Au<sub>2</sub>ThRb<sub>2</sub>Te<sub>4</sub> [No. 12], using the K<sub>2</sub>ThAu<sub>2</sub>Te<sub>4</sub> cell parameters by GGA-PBEsol (remark: doubtful) → mean clamped-ion dielectric constant 8.465, static refractive index n(0) averaged over directions 2.909
Sn<sub>2</sub>Zn<sub>2</sub>As<sub>3</sub>Sb [No. 5], -2.4% isotropic strain within the (001) plane by PET-MAD-S 1.6 (machine-learned potential) (remark: without LO-TO splitting) → highest optical phonon frequency at Γ 242 1/cm